Computed values

Q: What does LDA give for Nb5W (space group P4/mmm)?
A: The density of states within about 0.2 eV of the Fermi level is 1.226 states/eV per atom.

Task: estimate the HSE06 result for MoC (space group P63/mmc).
Answer: density of states within about 0.2 eV of the Fermi level 0.281 states/eV per atom, mean Fermi velocity 5.217 10⁵ m/s and energy relative to the WC type structure 234.6 meV/atom